Simulation summary

HISS run on Si dangling bond (backed by one Ge, one O and one Si) with added F near the interface of SiO2 on Si0.5Ge0.5(001) strained to Si, depth in Si0.5Ge0.5 = 0.7 Å, relative to interface 2 (remark: one site in one model; shallow levels aren't counted; a lower structure may be missing) finished: charge state stable throughout the band gap of Si0.5Ge0.5 = 0.00 e